Within HSE06, the point defect Mn_{Si} in sinoite (disilicon dinitride oxide) (charge +1, spin 1, about C1 symmetry, nucleus: N with 1 Mn at 1.76 Å and 2 Si at 1.76 Å, 1.76 Å from the atom with the most spin, the lower in isotropic coupling's size of 2 such) is found to have a ¹⁴N isotropic hyperfine coupling constant of -3.62 MHz, a nitrogen-14 anisotropic hyperfine parameter (A∥ − a)/2 of -2.43 MHz, a spin-up minus spin-down electron count in the atom's Voronoi cell of 0.029 electrons, a PAW-sphere s spin population of the atom of -0.003 electrons and a net p-electron spin within the atom's projector augmented-wave sphere of 0.007 electrons.

The (Si_{B} + Si_{B}) complex in boron nitride (BN) (F-43m) (in its lowest form at each charge) was studied in HSE06 (remark: the pair may not be bound; not checked against measurements), where its (+2/+1) double donor level above the valence band equals 4.04 eV, its pressure coefficient of ε(+2/+1) − EV equals -1 meV/GPa and its rate of change with pressure of EC − ET for the (+2/+1) level equals 4 meV/GPa.

Within r²SCAN, an N vacancy with added H near the interface of Si3N4 on the polar faces of GaN (5.1 Å into the amorphous Si3N4 from interface 1, the Ga face, (0001), of GaN against Si3N4) (remark: one site in one model; includes a wider rearrangement of the stack; its rebonding leaves an atom further out short of a bond; the passivant doesn't stay bonded at the defect; its depth differs with its charge; not checked against measurements) is found to have a binding energy of H relative to an interstitial H 1.8 Å into the amorphous Si3N4, EF at the valence-band maximum of GaN (positive = bound) of -1.17 eV.

migration of atomic nitrogen into the Ru(10-15) stepped surface (1.0 N atoms/nm², from its most stable site up to 2.15 Å deep to that 2.15 to 4.3 Å deep) was studied in rev-vdW-DF2 (remark: not checked against measurements; not the effective barrier, as the route passes a lower minimum that would trap the atom), where its transition-state energy relative to the initial state, excluding zero-point energy equals 2.45 eV.

The (H_{i} + v_{O}) complex in zircon-type ZrSiO4 (charge 0, spin 1/2, about Cs symmetry, nucleus: Zr with 7 O at 2.09 to 2.30 Å and 1 H at 2.36 Å, 3.76 Å from the atom with the most spin) was studied in PBEsol on HSE06 geometries (remark: this charge is never the stable one), where its spin-up minus spin-down electron count in the atom's Voronoi cell equals 0.174 electrons.

Within binary-encounter-Bethe (BEB) theory on G0W0 levels//ωB97X-D3(BJ), gaseous ZrCl(OMe)2 (name: chlorodimethoxozirconium) (remark: not checked against measurements) is found to have a total ionisation cross section σ_ion for 50 eV electrons of 17.2 Å², a total ionisation cross section σ_ion for 70 eV electrons of 18.2 Å², a total ionisation cross section σ_ion for 100 eV electrons of 17.8 Å², a total ionisation cross section σ_ion for 200 eV electrons of 14.2 Å², a total ionisation cross section σ_ion for 500 eV electrons of 8.43 Å² and a total ionisation cross section σ_ion for 1000 eV electrons of 5.12 Å².

Within rev-vdW-DF2, the band of the antisymmetric Sn-O stretch of O bonded to Hf and three Sn (the lower in wavenumber of 2 such; one mode per cell) at the reacting site after the step HfCl4 → HfCl3* + Cl* on bare (110) surface of rutile SnO2 (1.3 nm² cell) (remark: the product may have lower forms) is found to have an average length of the stretching bonds of 2.126 Å.

Within r²SCAN, Rh-site Zn at the [1-10] symmetric tilt Σ3 (112) grain boundary in CsCl-type RhAl (one solute atom per 0.87 nm²) (remark: not checked against measurements) is found to have a solute binding energy at the most stable site relative to a substitutional site in bulk RhAl, negative if bound of -1.09 eV.

Within r²SCAN, the point defect Cr_{La} in hexagonal lanthanum oxide (P-3m1) (charge +3) is found to have a Bader charge of one La atom 3.6 Å from the defect center of 2.09 e, a ⟨q_Bader⟩ over 3 La atoms at 4.0 Å from the defect centre of 2.11 e, a ⟨q_Bader⟩ over 2 La atoms at 4.1 Å from the defect centre of 2.11 e and a Bader charge of one O atom 4.4 Å from the defect center of -1.43 e.

Nb_Ni in FM Ni(100) (site depth 3.4 Å) was studied in rev-vdW-DF2, where its height of the niobium atom over the uppermost atoms of the pristine surface equals -3.41 Å, its Nb off-centering distance equals 0.04 Å, its distance from the niobium atom to its nearest nickel neighbor equals 2.49 Å, its AIM atomic charge q_Nb equals 1.18 e, its change in the slab's total magnetization equals -4.4 μ_B and its max. host atom displacement equals 0.12 Å.

Within PBEsol, Pbcn-phase HfO2 with Gd substituting 6.25% of the cations, compensated by O vacancies at 1.56% of O sites (clamped to the polar phase's (001) plane at -3% biaxial strain, in its own lowest orientation, one quasi-random Hf30Gd2O63 cell) (remark: not checked against measurements) is found to have a shortest axis of the pseudocubic unit cell of 4.885 Å, a length of the middle pseudocubic axis of 5.090 Å and a longest pseudocubic lattice constant of 5.765 Å.

substitutional bismuth on an titanium site in a-TiN (mean over sites) was studied in r²SCAN (remark: not checked against measurements; a learned potential made the glass; only 2 sites gave a value; sites were chosen for an easy hop of the host's atom), where its Em (hop into adjacent Ti vacancy) equals 0.33 eV.

the gas-phase reaction TaCl4F + HF → TaCl3F2 + HCl was studied in ωB97M-V//ωB97X-D3(BJ) (remark: this method missed its lab check on transition metals' reaction enthalpies), where its heat of reaction ΔH at 298 K equals -41.2 kJ mol⁻¹, its reaction free energy ΔG at 100 °C and 1 bar equals -40.6 kJ mol⁻¹, its reaction free energy ΔG at 200 °C and 1 bar equals -40.5 kJ mol⁻¹, its reaction free energy ΔG at 300 °C and 1 bar equals -40.4 kJ mol⁻¹ and its reaction free energy ΔG at 400 °C and 1 bar equals -40.2 kJ mol⁻¹.

Y on W's site in amorphous Ni55W45 (mean over sites) was studied in PBEsol on r2SCAN geometries (remark: not checked against measurements; a learned potential made the glass; only 1 site gave a value), where its E_sub (vs. bulk Y and bulk W) equals 0.31 eV.

Within G0W0@ωB97X-D3(BJ)//ωB97X-D3(BJ), gaseous AlMe(iBu) (name: isobutyl(methyl)aluminium) (remark: not checked against measurements) is found to have a binding energy of occupied level 7, counted from the highest, with levels of like energy grouped of 12.2 eV, a binding energy of occupied level 8, counted from the highest, with levels of like energy grouped of 12.4 eV, a binding energy of occupied level 9, counted from the highest, with levels of like energy grouped of 12.8 eV, a binding energy of occupied level 10, counted from the highest, with levels of like energy grouped of 13.0 eV, a binding energy of occupied level 11, counted from the highest, with levels of like energy grouped of 13.7 eV and a binding energy of occupied level 12, counted from the highest, with levels of like energy grouped of 14.9 eV.

The point defect Fe_{Al} in aluminum nitride (AlN) (charge 0, spin 5/2, about C3v symmetry, nucleus: N with 3 Al at 1.88 Å and 1 Fe at 1.97 Å, 1.97 Å from the atom with the most spin) was studied in HSE06, where its ¹⁴N isotropic hyperfine coupling constant equals 4.12 MHz, its nitrogen-14 anisotropic hyperfine parameter (A∥ − a)/2 equals 0.92 MHz, its ¹⁴N NQCC equals 0.28 MHz, its asymmetry of the EFG tensor equals 0.00, its spin-up minus spin-down electron count in the atom's Voronoi cell equals 0.170 electrons and its PAW-sphere s spin population of the atom equals 0.008 electrons.

the reaction MoOCl3* → MoOCl2* + Cl* on Mo(110) precovered with 10.7 O per nm² (1.12 nm² cell) was studied in r2SCAN+rVV10//rev-vdW-DF2 (remark: the same calculation in rev-vdW-DF2 missed its lab check on clean surfaces' barriers; the layer rearranges into a higher form than its reference, and a lower one may exist; an adsorbed state may be short-lived; it may split as it lands; a ligand has nearly left the adsorbed molecule; the layer has a lower arrangement that the search missed), where its energy barrier for the surface reaction from the adsorbed initial state equals 0.48 eV.

The reaction Si-H + HBr → Si-Br + H2 of one molecule with one Si-H bond in a-Si:H supercell of composition H12Si108 (hydrogen atomic fraction 10%) (at one 1.49 Å bond picked for a low transition state, with the attacked Si bonded to H at 1.49, Si at 2.32, Si at 2.32 and Si at 2.35 Å, and the leaving H to 1 Si, with the molecule beside it, before it reacts) was studied in r2SCAN+rVV10 (remark: a learned potential made the glass), where its q_Bader(attacked Si) equals 0.62 e, its atoms-in-molecules (AIM) net charge of the leaving hydrogen equals -0.64 e, its q_Bader(Br of the molecule) equals -0.27 e and its Bader charge q(H) of the transferred atom equals 0.19 e.

Within rev-vdW-DF2, the band of the antisymmetric C-H stretch of CH3 bonded to Al (8 modes per cell) at the reacting site after the step O-SiMe3* + Al2Me6 → O-Al2Me5* + SiMe4 (earlier: SiMe3(NMe2) binds at O-H and loses NMe2 as HNMe2) on (101)-oriented alpha-cristobalite SiO2 with 4.9 Q3 Si-OH surface sites per nm² (1.6 nm² cell) (remark: the product may have lower forms) is found to have an average length of the stretching bonds of 1.105 Å.

A Si atom (bonded to 4 C) of intact adsorbed SiMe4 on clean m-HfO2(001) (coverage 0.95 per nm²) was studied in PBEsol ΔSCF on r2SCAN+rVV10 geometries (remark: its lab check passed, but had no case like this; the surface is metastable, as it has a lower form), where its BE(Si 2p3/2) relative to E_vac of the surface prior to adsorption (single-line experimental calibration) equals 105.71 eV.

The point defect Zr_{Nb} in ζ-niobium pentoxide was studied in DD-RSH-CAM, where its zirconium displacement from the lattice site in the +1 charge state equals 0.15 Å.

A C atom (bonded to H, 2 C and Hf; one of 5 alike) of intact adsorbed HfCp(NMe2)3 on clean NiSi(010) surface (indexed in Pnma with b as the shortest axis) (coverage 0.44 per nm²) was studied in r2SCAN+rVV10 (remark: the thin slab distorts; the surface is metastable, as it has a lower form), where its r(C-H) equals 1.08 Å, its d(C–C) equals 1.41 Å, its r(C-Hf) equals 2.54 Å and its height z (z = 0 at the top heavy atom of the adsorbate-free surface) equals 5.5 Å.

Within PBE0-D3(BJ) on r2SCAN+rVV10 geometries, one H2 molecule in amorphous ZnSnO3 (at one cell's bottleneck, centred 1.66 Å from the nearest atom of the undisturbed glass, closest contact H to O 1.68 Å) (remark: not checked against measurements; a learned potential made the glass; for the intact gas, which may also react with the glass; the gas reacts beyond the saddle; the energy may include a settling of the glass; a lower path may be missing; a lower site may be missing) is found to have an overall diffusion barrier along the optimal minimum-energy path (MEP) through the glass, referenced to the lowest-energy site of 1.45 eV.

The (Zn_{Ga} + Al_{Ga}) complex in gallium nitride (GaN) (charge 0, spin 1/2, about C1 symmetry, nucleus: Zn with 4 N at 1.98 to 2.24 Å, part of the defect, 2.24 Å from the atom with the most spin) was studied in DD-PBE0 on HSE06 geometries, where its ⁶⁷Zn electric quadrupole coupling e²qQ/h equals 48.0 MHz and its spin-up minus spin-down electron count in the atom's Voronoi cell equals 0.036 electrons.